{"formula": "monoclinic HfO2", "xc": "RPBE", "remark": "doubtful: it includes the strain energy of another functional's geometry", "energy relative to the Pca21 phase [meV per atom]": -32.47}
{"formula": "fluorite ZrO2", "xc": "DFT-LDA", "remark": "doubtful: it includes the strain energy of another functional's geometry", "energy relative to the Pca21 phase [meV per atom]": 18.48}